Calculated properties

1. GaInO<sub>4</sub>Zn (P2/m), vacancy–Hf complex (V<sub>Ga</sub>–Hf<sub>In</sub>), with an ordered cation distribution, In sublattice site surrounded by 6 O at 2.19 Å on average, net spin moment 1 μB when the charge is -1 and 0 μB when it is -2: HISS (remark: this method missed its lab check) (-/2-) defect level above the top of the valence band 2.01 eV, (-/2-) defect level below the bottom of the conduction band 2.03 eV
2. BiSbTe<sub>3</sub> (P2/m), W interstitial, ordered phase of the alloy: r²SCAN+rVV10 with HSE06 band edges (remark: an unsure finite-size correction; a lower state may be missing; spin-orbit coupling matters here, and is left out; less sure for a partly filled d or f shell; a charge may not be stable; this method missed its lab check) (3+/2+) defect level above the top of the valence band 0.27 eV, (3+/2+) defect level below the bottom of the conduction band 0.34 eV
3. monoclinic Ga<sub>2</sub>O<sub>3</sub>, vacancy–S complex (V<sub>Ga</sub>–S<sub>O</sub>), Ga site with 4 O neighbours at a mean 1.84 Å and O site with 3 Ga neighbours at a mean 1.87 Å, magnetic moment 0 μ_B at q = +1 and 1 μ_B at q = 0: HSE06 (remark: one charge is never the lowest (negative U); the same atoms are lower as another defect; it has rearranged away from the named sites) (+/0) defect level above the top of the valence band 3.76 eV, (+/0) defect level below the bottom of the conduction band 0.45 eV
4. an extra Rh atom in amorphous Si2N2O, mean over cells' lowest sites: HSE06 on r²SCAN geometries (remark: not checked against measurements; a learned potential made the glass; the guest binds to a flaw of the glass in some cells; inside a band) (3+/2+) defect level above the top of the valence band -0.67 eV
5. excess Ru atom in non-crystalline HfO<sub>2</sub>, mean of per-cell minimum-energy sites: HSE06 on r²SCAN geometries (remark: not checked against measurements; a learned potential made the glass) (2+/0) defect level above the top of the valence band 3.27 eV
6. rutile GeO<sub>2</sub>, Ge monovacancy, net spin moment: 2 μB for charge -2, 1 μB for charge -3: HSE06 (2-/3-) defect level above the top of the valence band 1.80 eV, (2-/3-) defect level below the bottom of the conduction band 1.97 eV
7. an extra Ir atom in hydrogenated amorphous silicon carbonitride (SiCN:H) with 21% H, mean over cells' lowest sites: PBEsol on r²SCAN geometries (remark: not checked against measurements; the glass is a bond-switching model; the guest binds to a flaw of the glass in some cells; a charge between them is left out, as it didn't stay on the guest) (+/-) defect level above the top of the valence band 1.66 eV
8. zinc-blende GaP (F-43m), substitutional Rh impurity at the Ga site, net spin moment: 1 μB for charge +1, 0 μB for charge 0: HSE06 (remark: the spin is unsure) (+/0) defect level above the top of the valence band 0.49 eV, (+/0) defect level below the bottom of the conduction band 1.77 eV